First-principles data

crystal; space group; system; method; remark; result
Ru; P6₃/mmc; randomly distributed substitutional Ag on Ru sites, N_defects/N_sites = 12.0/100; r²SCAN on PBEsol geometries; -; "rough share of the projected density of states at the Fermi level (on Ru) 95 %; rough share of the projected density of states at the Fermi level (on Ag) 5 %"
Mo; Im3̄m; randomly distributed substitutional Ni on Mo sites, N_defects/N_sites = 3.0/100; r²SCAN on PBEsol geometries; -; "rough share of the projected density of states at the Fermi level (on Mo) 92 %; rough share of the projected density of states at the Fermi level (on Ni) 8 %"
NiAl; Pm-3m; randomly placed B atoms on Al sites, 2.8 per 100 lattice sites, or 6% of the Al sites; r²SCAN on PBEsol geometries; many defects may have changed form on relaxing; "rough share of the projected density of states at the Fermi level (on Ni) 91 %; rough share of the projected density of states at the Fermi level (on Al) 8 %; rough share of the projected density of states at the Fermi level (on B) 1 %"
TiSi2; Fddd; randomly placed Nb atoms on Ti sites, 6.2 per 100 lattice sites, or 19% of the Ti sites; r²SCAN on PBEsol geometries; -; "rough share of the projected density of states at the Fermi level (on Ti) 70 %; rough share of the projected density of states at the Fermi level (on Si) 17 %; rough share of the projected density of states at the Fermi level (on Nb) 12 %"
W₆₀B₁₅N₂₅ as a non-crystalline solid; -; melt-quench model; r²SCAN on PBEsol geometries; "some light atoms bonded to each other; a learned potential made the glass"; "rough share of the projected density of states at the Fermi level (on W) 92 %; rough share of the projected density of states at the Fermi level (on B) 3 %; rough share of the projected density of states at the Fermi level (on N) 5 %"
W₆₀Si₁₅C₂₅ as a non-crystalline solid; -; melt-quench model; r²SCAN on PBEsol geometries; a learned potential made the glass; "rough share of the projected density of states at the Fermi level (on W) 93 %; rough share of the projected density of states at the Fermi level (on Si) 2 %; rough share of the projected density of states at the Fermi level (on C) 4 %"